Computed values

* barium chromium oxide (Ba5Cr3O13) (P21, no. 4): r2SCAN+U net magnetic moment 0.10 μB per atom
* Br2 I1 Li2 Na1 (Cmc21, no. 36): r2SCAN+rVV10 field gradient Vzz (Na) -0.64 ×10²¹ V/m², field gradient's asymmetry (Na) 0.18, quadrupole coupling size (Na) 1.60 MHz, highest NQR line (Na) 0.805 MHz, field gradient Vzz (Li) 0.039 ×10²¹ V/m², field gradient's asymmetry (Li) 0.47
* platinum manganese silicide (Pt2MnSi) (Cmcm, no. 63): r2SCAN volume 14.9 Å³ per atom
* Al1 O8 Rb1 S2 (C2/m, no. 12): r2SCAN volume 13.7 Å³ per atom